HfO2 [Pca21], La on Hf's site, charge 0, spin 1/2, about C1 symmetry, nucleus: Hf with 7 O at 2.02 to 2.25 Å, 2.1 Å from the atom with the most spin, mean of 2 alike | r2SCAN on HSE06 geometries (remark: a lower, rearranged state exists; the electron may be partly the host's own) | atomic spin population (Voronoi partitioning) -0.010 electrons
4H-SiC [P63mc, No. 186], fluorine interstitial defect adjacent to a substitutional scandium impurity at the silicon site, 4H polytype, charge -1, spin 1/2, on the quasi-cubic site of Si, about C1 symmetry, nucleus: Si with 1 F at 1.88 Å and 4 C at 1.89 to 1.97 Å, 1.92 Å from the atom with the most spin | HSE (remark: this charge is never the stable one) | atomic spin population (Voronoi partitioning) 0.000 electrons | Ns↑ − Ns↓ in the atom's PAW sphere -0.003 electrons | atomic p spin population ρp (PAW sphere) -0.009 electrons | integrated d spin density inside the atomic PAW sphere 0.006 electrons
HfZrO4 [Pc, No. 7], hydrogen interstitial defect adjacent to a substitutional titanium impurity at the hafnium site, polar orthorhombic phase, Hf and Zr in alternate (001) planes, charge -3, spin 1, about C1 symmetry, nucleus: Zr with 7 O at 2.07 to 2.34 Å, 3.4 Å from the atom with the most spin | r2SCAN on HSE06 geometries | atomic spin population (Voronoi partitioning) 0.030 electrons
monoclinic ZrO2 [P21/c], Cl on O's site next to interstitial F, charge -1, spin 1/2, on the O site with 3 Zr at a mean 2.09 Å, about C1 symmetry, nucleus: Zr with 7 O at 2.06 to 2.28 Å, 3.16 Å from the atom with the most spin | r2SCAN on HSE06 geometries | atomic spin population (Voronoi partitioning) 0.138 electrons